Simulation summary

intermetallic SrGaSn3 (I4mm) / PET-OMAD-S (machine-learned potential) (remark: doubtful: this method may have relaxed the cell to another structure than the given one) / compression modulus 43 GPa
ordered In0.5Ga0.5S0.5Te0.5 (P-3m1) / PET-MAD-S 1.6+D3(BJ) (machine-learned potential) / compression modulus 29 GPa
ZnIn2SnN4 (I-4) / DFT (PBEsol) / compression modulus 143 GPa
intermetallic TiAgZn (P-6m2) / HSE06 hybrid DFT / compression modulus 110 GPa
TaNbAs2P2 (Cm) / DFT (PBEsol) / compression modulus 157 GPa
ordered Zr0.25Ti0.25Hf0.5O2 (Immm) / DFT (PBEsol) / compression modulus 222 GPa
intermetallic CaScCo2Pb2 (P-3m1) / DFT (PBEsol) / compression modulus 69 GPa
NiAu2In4 (R-3m) / DFT (PBEsol) / compression modulus 86 GPa
RbCsAg3AuP2 (Cm) / PET-OMat-S (machine-learned potential) / compression modulus 24 GPa
hafnium zirconium germanide (HfZrGe) (P4/nmm) / DFT (PBEsol) / compression modulus 128 GPa
BaBeSbH (P3m1) / PET-OMat-S (machine-learned potential) / compression modulus 45 GPa
lead strontium sulfide (Pb2SrS3) (Immm) / PET-MAD-S 1.6 (machine-learned potential) / compression modulus 54 GPa